Simulation summary

ZnSi₂Bi₂ [R3̄m, No. 166]
functional: r2SCAN+rVV10
magnetic moment: 0.00 μB per atom

MgIn₂Sn₂Sb₂ [R3̄m, No. 166]
functional: DFT (r2SCAN)
formation energy: -0.14 eV per atom

anti-Ruddlesden-Popper Ba₄Sb₂O
functional: DFT (r2SCAN)
magnetic moment: 0.00 μB per atom

AlOI [Pca2₁, No. 29]
functional: hybrid DFT (HSE06)
computed band gap: 2.80 eV

VSi₂P₄ [R3m, No. 160], double counting: fixed, bands: pbesol, kelvin: 600
functional: PBEsol+DMFT at 600 K with a fixed double counting
magnetic ions' share of the states at the poorer edge of the gap by DMFT, taken as 0 if there is no gap or a wide band sets it: 0.00 %

ZrMn₂GaGe [I4mm, No. 107]
functional: DFT (r2SCAN)
formation energy: -0.39 eV per atom

Cs5InTe4 [P-42m]
functional: r2SCAN+rVV10
density: 3.17 g/cm³
cohesive energy: 2.63 eV/atom

V₃W₅Cu₂ [P4mm, No. 99]
functional: DFT (r2SCAN)
largest atomic moment: 0.97 μB
magnetisation: 0.00 T
size of the spin polarisation at Fermi level: 5 %